Compound & Symmetry & System & Method & Remark & Substitution energy [eV] \\
\hline
SmCoGa5 & P4/mmm & gallium-site tin (3-fold site), site fraction 1/20 & MACE-MPA-0 (machine-learned potential) & not the ground state & 0.38 \\
rock-salt SnTe & Fm-3m & Cl substituting for Te, 1 in 16 & r²SCAN+SOC & doubtful: it includes the strain energy of another functional's geometry & -0.06 \\
IrPt & P4/nmm & iridium-site rhodium, site fraction 1/16 & r2SCAN & - & -0.16 \\
VCo3 & Pm-3m & As substituting for Co, 1 in 24 & r²SCAN+rVV10 & - & -0.45 \\
Zr2AgSe4 & I41/amd & Li substituting for Ag, 1 in 4 & HSE06 & - & -1.89 \\
Pd4Ag5Sn3 & P3m1 & silver-site lithium (site 2 of 5), site fraction 1/20 & r2SCAN & - & -0.67 \\
TiWMoAl9 & Fmm2 & aluminum-site silicon (next to 8 Al, 1 Mo, 1 Ti and 2 W), site fraction 1/27 & HSE06 & - & 0.74 \\
Ba4As2ClI & P2/m & chlorine-site bromine, site fraction 1/4 & GAM & doubtful: it includes the strain energy of another functional's geometry & 0.21 \\
Rh7Pt & Fm-3m & platinum-site zinc, site fraction 1/4 & r2SCAN & - & -0.36 \\
Ba2Ir3AgSn4 & C222 & tin-site lead (site 1 of 3), site fraction 1/12 & OFR2 & doubtful: it includes the strain energy of another functional's geometry & 0.72 \\
Nb3Au2 & I4/mmm & niobium-site chromium (next to 5 Au and 9 Nb), site fraction 1/15 & MACE-MPA-0 (machine-learned potential) & - & 0.98 \\
GeSi4O10 & Cm & oxygen-site nitrogen (site 3 of 7), site fraction 1/20 & r2SCAN & - & 5.32 \\
ZrNb2WN4 & P3m1 & niobium-site tantalum (site 1 of 2), site fraction 1/8 & r2SCAN & - & 0.07 \\
Ag2In2S3Te & C2 & sulfur-site phosphorus (site 2 of 2), site fraction 1/12 & LDA & doubtful: it includes the strain energy of another functional's geometry & 1.73 \\
Hf3Cu2Zn3 & P-62m & Ag substituting for Cu, 1 in 6 & OFR2 & doubtful: it includes the strain energy of another functional's geometry & 0.79 \\
Ba2Si & P31m & silicon-site bismuth (3-fold site), site fraction 1/9 & PBEsol & - & -1.39 \\
Lu4NiGa12 & Im-3m & Hf substituting for Lu, 1 in 8 & PBEsol & doubtful & 0.85 \\
HfTaSe & P4/nmm & tantalum-site tungsten, site fraction 1/8 & rVV10 & - & 0.14 \\
Ta2NbW3C6 & Cm & tungsten-site molybdenum (site 2 of 3), site fraction 1/6 & PET-OMAD-S (machine-learned potential) & - & 0.00 \\
3R-NbSe2 & R3m & Cl substituting for Se (site 1 of 2), 1 in 32 & rVV10 & - & -1.21 \\
NbCoB2 & Pnma & Rh substituting for Co, 1 in 8 & SevenNet-l3i5 (machine-learned potential) & - & 0.78 \\
BaTl2S2 & R-3m & thallium-site cadmium, site fraction 1/14 & MACE-MPA-0 (machine-learned potential) & doubtful: it includes the strain energy of another functional's geometry & 0.62 \\
Fe5Al8 & I-43m & aluminum-site arsenic (12-fold site), site fraction 1/16 & r²SCAN+rVV10 & doubtful: it includes the strain energy of another functional's geometry & 0.96 \\
RbCdCrCl6 & P312 & chromium-site manganese, site fraction 1/6 & HSE06 & - & 1.03 \\
Ca2Ir2GaAl & C2/c & iridium-site ruthenium, site fraction 1/8 & optB88-vdW & doubtful: it includes the strain energy of another functional's geometry & 1.11 \\
LaZrSi & P4/nmm & zirconium-site niobium, site fraction 1/8 & PBEsol & - & 0.23 \\
Ga6AlAs7 & I-4m2 & P substituting for As (site 4 of 4), 1 in 14 & HSE06 & - & -0.12 \\
AgZn2GaSe4 & Pm & selenium-site sulfur (next to 1 Ga and 3 Zn), site fraction 1/16 & mBEEF & doubtful: it includes the strain energy of another functional's geometry & -0.09 \\
CrTiWN3 & P3m1 & Ni substituting for Cr, 1 in 4 & LDA & doubtful: it includes the strain energy of another functional's geometry & 3.34 \\
Ta3W3C2N4 & P3m1 & nitrogen-site phosphorus (site 3 of 4), site fraction 1/16 & r2SCAN & - & 2.77 \\
TaWS4 & R3m & sulfur-site phosphorus (site 4 of 4), site fraction 1/16 & LDA & doubtful: it includes the strain energy of another functional's geometry & 2.23 \\
ZnTe & P6_422 & zinc-site cobalt, site fraction 1/12 & SevenNet-l3i5 (machine-learned potential) & - & 1.70 \\